Computed values

Q: What does PBE0-D3(BJ) give for the gas-phase reaction PMe3 + NH3 → PMe2(NH2) + CH4?
A: The imaginary frequency of the transition state (absolute value) is 462 cm⁻¹, the breaking N-H bond length in the transition state is 1.060 Å, the breaking P-C bond length in the transition state is 2.398 Å, the forming C-H bond length in the transition state is 1.820 Å and the forming P-N bond length in the transition state is 1.890 Å.

Task: estimate the ωB97M-V result for the gas-phase reaction SeHCl → Se + HCl.
Answer: imaginary frequency of the transition state (absolute value) 640 cm⁻¹, breaking Se-H bond length in the transition state 2.005 Å, breaking Se-Cl bond length in the transition state 2.394 Å and forming Cl-H bond length in the transition state 1.348 Å

Task: estimate the PBE0-D3(BJ) result for the gas-phase reaction Y(OiPr)3 + NH3 → Y(NH2)(OiPr)2 + iPrOH.
Answer: imaginary frequency of the transition state (absolute value) 432 cm⁻¹, breaking N-H bond length in the transition state 1.486 Å, breaking Y-O bond length in the transition state 2.293 Å, forming O-H bond length in the transition state 1.102 Å and forming Y-N bond length in the transition state 2.305 Å

Task: estimate the PBE0-D3(BJ) result for the gas-phase reaction BiEt3 + H2O → BiEt2(OH) + C2H6.
Answer: imaginary frequency of the transition state (absolute value) 1454 cm⁻¹, breaking O-H bond length in the transition state 1.287 Å, breaking Bi-C bond length in the transition state 2.711 Å, forming C-H bond length in the transition state 1.335 Å and forming Bi-O bond length in the transition state 2.425 Å

Task: estimate the PBE0-D3(BJ) result for the gas-phase reaction In(OEt)3 + H2O → In(OH)(OEt)2 + EtOH.
Answer: imaginary frequency of the transition state (absolute value) 860 cm⁻¹, breaking O-H bond length in the transition state 1.196 Å, breaking In-O bond length in the transition state 2.144 Å, forming O-H bond length in the transition state 1.234 Å and forming In-O bond length in the transition state 2.173 Å

Task: estimate the PBE0-D3(BJ) result for the gas-phase reaction ZnEt2 + HF → ZnEtF + C2H6.
Answer: imaginary frequency of the transition state (absolute value) 1002 cm⁻¹, breaking F-H bond length in the transition state 1.161 Å, breaking Zn-C bond length in the transition state 2.123 Å, forming C-H bond length in the transition state 1.423 Å and forming Zn-F bond length in the transition state 2.099 Å

Task: estimate the PBE0-D3(BJ) result for the gas-phase reaction Si(nPr)Cl3 + NH3 → SiCl3(NH2) + C3H8.
Answer: imaginary frequency of the transition state (absolute value) 1463 cm⁻¹, breaking N-H bond length in the transition state 1.257 Å, breaking Si-C bond length in the transition state 2.238 Å, forming C-H bond length in the transition state 1.422 Å and forming Si-N bond length in the transition state 1.831 Å

Task: estimate the PBE0-D3(BJ) result for the gas-phase reaction TeH(OSiMe3) → Te + SiMe3(OH).
Answer: imaginary frequency of the transition state (absolute value) 1533 cm⁻¹, breaking Te-H bond length in the transition state 1.755 Å, breaking Te-O bond length in the transition state 2.135 Å and forming O-H bond length in the transition state 1.385 Å

Q: What does PBE0-D3(BJ) give for the gas-phase reaction Ta(NEtMe)5 + HF → TaF(NEtMe)4 + HNEtMe?
A: The imaginary frequency of the transition state (absolute value) is 207 cm⁻¹, the breaking F-H bond length in the transition state is 1.182 Å, the breaking Ta-N bond length in the transition state is 2.225 Å, the forming N-H bond length in the transition state is 1.217 Å and the forming Ta-F bond length in the transition state is 2.948 Å.

Q: What does PBE0-D3(BJ) give for the gas-phase reaction ScEt3 + H2O → ScEt2(OH) + C2H6?
A: The imaginary frequency of the transition state (absolute value) is 325 cm⁻¹, the breaking O-H bond length in the transition state is 1.089 Å, the breaking Sc-C bond length in the transition state is 2.315 Å, the forming C-H bond length in the transition state is 1.658 Å and the forming Sc-O bond length in the transition state is 2.147 Å.

Q: What does PBE0-D3(BJ) give for the gas-phase reaction TiCp(OMe)3 + NH3 → TiCp(NH2)(OMe)2 + MeOH?
A: The imaginary frequency of the transition state (absolute value) is 804 cm⁻¹, the breaking N-H bond length in the transition state is 1.332 Å, the breaking Ti-O bond length in the transition state is 2.185 Å, the forming O-H bond length in the transition state is 1.144 Å and the forming Ti-N bond length in the transition state is 2.136 Å.

Q: What does PBE0-D3(BJ) give for the gas-phase reaction Zr(NiPr2)(OMe)3 → ZrH(OMe)3 + iPrN=CMe2?
A: The imaginary frequency of the transition state (absolute value) is 126 cm⁻¹, the breaking C-H bond length in the transition state is 2.028 Å, the breaking Zr-N bond length in the transition state is 2.439 Å and the forming Zr-H bond length in the transition state is 1.937 Å.

Q: What does PBE0-D3(BJ) give for the gas-phase reaction In(dmap) + H2O → In(OH) + Hdmap (dmap: 1-dimethylamino-2-propoxo)?
A: The imaginary frequency of the transition state (absolute value) is 691 cm⁻¹, the breaking O-H bond length in the transition state is 1.200 Å, the breaking In-O bond length in the transition state is 2.337 Å, the forming O-H bond length in the transition state is 1.212 Å and the forming In-O bond length in the transition state is 2.336 Å.

Task: estimate the PBE0-D3(BJ) result for the gas-phase reaction Ga(NMe2)3 + HF → GaF(NMe2)2 + HNMe2.
Answer: imaginary frequency of the transition state (absolute value) 122 cm⁻¹, breaking F-H bond length in the transition state 1.040 Å, breaking Ga-N bond length in the transition state 1.905 Å, forming N-H bond length in the transition state 1.430 Å and forming Ga-F bond length in the transition state 2.516 Å

Task: estimate the PBE0-D3(BJ) result for the gas-phase reaction Ti(NHtBu)(OMe)3 → Ti(NH2)(OMe)3 + Me2C=CH2.
Answer: imaginary frequency of the transition state (absolute value) 842 cm⁻¹, breaking C-H bond length in the transition state 1.737 Å, breaking N-C bond length in the transition state 1.590 Å and forming N-H bond length in the transition state 1.121 Å

Task: estimate the PBE0-D3(BJ) result for the gas-phase reaction Ta(NEt2)5 → TaH(NEt2)4 + EtN=CHMe.
Answer: imaginary frequency of the transition state (absolute value) 297 cm⁻¹, breaking C-H bond length in the transition state 1.863 Å, breaking Ta-N bond length in the transition state 2.388 Å and forming Ta-H bond length in the transition state 1.858 Å

Task: estimate the PBE0-D3(BJ) result for the gas-phase reaction Ir(iPr-amd)3 + H2O → Ir(OH)(iPr-amd)2 + HiPr-amd (iPr-amd: N,N'-diisopropylacetamidinato).
Answer: imaginary frequency of the transition state (absolute value) 134 cm⁻¹, breaking O-H bond length in the transition state 0.992 Å, breaking Ir-N bond length in the transition state 2.859 Å, forming N-H bond length in the transition state 1.744 Å and forming Ir-O bond length in the transition state 3.029 Å

Q: What does PBE0-D3(BJ) give for the gas-phase reaction AsH2(OiPr) → AsH + iPrOH?
A: The imaginary frequency of the transition state (absolute value) is 1509 cm⁻¹, the breaking As-H bond length in the transition state is 1.654 Å, the breaking As-O bond length in the transition state is 2.024 Å and the forming O-H bond length in the transition state is 1.276 Å.

Q: What does PBE0-D3(BJ) give for the gas-phase reaction AlH2(Me-amd) → AlH + HMe-amd (HMe-amd: N,N'-dimethylacetamidine, Me-amd: N,N'-dimethylacetamidinate) (remark: a bond opens before this saddle, over an unknown barrier)?
A: The imaginary frequency of the transition state (magnitude) is 1358 cm⁻¹, the Al-H bond length in the transition state (breaking bond) is 1.789 Å, the Al-N bond length in the transition state (breaking bond) is 2.799 Å and the N-H bond length in the transition state (forming bond) is 1.412 Å.

Q: What does PBE0-D3(BJ) give for the gas-phase reaction YCp3 + HF → YCp2F + CpH?
A: The imaginary frequency of the transition state (absolute value) is 573 cm⁻¹, the breaking F-H bond length in the transition state is 1.119 Å, the breaking Y-C bond length in the transition state is 3.634 Å, the forming C-H bond length in the transition state is 1.473 Å and the forming Y-F bond length in the transition state is 2.234 Å.

Q: What does PBE0-D3(BJ) give for the gas-phase reaction Al(N(CH3)2)(C2H5)2 → AlH(N(CH3)2)(C2H5) + C2H4?
A: The imaginary frequency of the transition state (magnitude) is 683 cm⁻¹, the C-H bond length in the transition state (breaking bond) is 1.704 Å, the Al-C bond length in the transition state (breaking bond) is 2.143 Å and the Al-H bond length in the transition state (forming bond) is 1.674 Å.

Task: estimate the PBE0-D3(BJ) result for the gas-phase reaction Ti(OiPr)4 + SiH4 → TiH(OiPr)3 + SiH3(OiPr).
Answer: imaginary frequency of the transition state (absolute value) 211 cm⁻¹, breaking Si-H bond length in the transition state 1.607 Å, breaking Ti-O bond length in the transition state 2.003 Å, forming Ti-H bond length in the transition state 1.943 Å and forming O-Si bond length in the transition state 1.842 Å

Q: What does PBE0-D3(BJ) give for the gas-phase reaction TaEt5 + H2O → TaEt4(OH) + C2H6?
A: The imaginary frequency of the transition state (absolute value) is 1061 cm⁻¹, the breaking O-H bond length in the transition state is 1.169 Å, the breaking Ta-C bond length in the transition state is 2.455 Å, the forming C-H bond length in the transition state is 1.457 Å and the forming Ta-O bond length in the transition state is 2.211 Å.

Task: estimate the PBE0-D3(BJ) result for the gas-phase reaction Pb(OEt)4 → PbH(OEt)3 + MeCHO.
Answer: imaginary frequency of the transition state (absolute value) 832 cm⁻¹, breaking C-H bond length in the transition state 1.444 Å, breaking Pb-O bond length in the transition state 2.451 Å and forming Pb-H bond length in the transition state 1.966 Å